formula, space group, system, theory, remark, maximum zone-center phonon frequency (no LO-TO splitting) [1/cm]
tetragonal ScAu4, I4/m, "+2.4% [110] uniaxial strain, lateral dimensions fixed", HSE06 hybrid DFT, without LO-TO splitting, 211
rhombohedral Mg2Hg5S7, R3m, -, DFT (PBEsol), without LO-TO splitting, 357
rhombohedral tetraarsenic triselenide, R-3m, P = 1.5 GPa, MACE-MPA-0+D3(BJ) (machine-learned potential), without LO-TO splitting, 248
tetragonal scandium arsenate, I4_1/a, -, r2SCAN meta-GGA, without LO-TO splitting, 817